Calculated properties

When Al on Hf's site in a stack of monoclinic HfO2(001) between TiN(111) electrodes (monoclinic HfO2 region, 7.5 Å away from the last atomic plane of the electrode at interface 2, bonded to 7×O, 6.3×10¹³ cm⁻²) is calculated with r2SCAN (remark: one site in one model), the Bader electron transfer from the defect to the electrode is 0.04, the minimum bond length at the Al atom (Al–O bond) is 1.850 Å and the q_B(Al), the net Bader charge is 2.60 e.
When Nb substituting for Al in a stack of amorphous Al2O3 sandwiched between TiN(001) electrodes, with 5.2 nm⁻² of excess O (at interface 1, 2.2 Å away from the last atomic plane of the electrode, bonded to 1×N and 5×O, 8.6×10¹³ cm⁻²) is calculated with LAK (remark: one site in one model), the Bader electron transfer from the defect to the electrode is 0.68 and the q_B(Nb), the net Bader charge is 2.84 e.
When Ti in place of Zr in the TiN(111)/Hf0.5Zr0.5O2 (orthorhombic)/TiN(111) heterostructure with a surplus of 5.6 O per nm² (at interface 2, 3.0 Å from the electrode's outer plane, bonded to 6 O, 6.3×10¹³ per cm²) is calculated with PBEsol (remark: one site in one model), the Bader electron transfer from the defect to the electrode is -0.33 and the q_B(Ti), the net Bader charge is 1.97 e.